{"compound": "Sr2HfZrO6", "space_group": "Fm-3m, no. 225", "method": "DFT-PBEsol", "energy relative to the Pmna structure [meV/atom]": 46.44}